First-principles data

Compound & Symmetry & System & Theory & Energy of formation [eV] \\
\hline
ordered La3Sn0.5Ge0.5 & P4/mmm, tetragonal & Vac_La⁰ (next to 8 La and 4 Sn), 32-atom cell, μi = μi(pure element) & r2SCAN & 1.19 \\